Task: estimate the r2SCAN+rVV10 result for K4SnTe2Se2 (Pnma).
Answer: calculated energy band gap 1.95 eV